Calculated properties

formula	space group	functional	highest polar longitudinal frequency [cm-1]
PrP3O9·3H2O	P-6	DFT-r2SCAN	3748
SrCaGe	Pnma	DFT-r2SCAN	209
BaC4O4	I4/mcm	DFT-r2SCAN	1660
ordered Cr2Se1.5S1.5	R3, no. 146	r2SCAN and PBEsol+U	354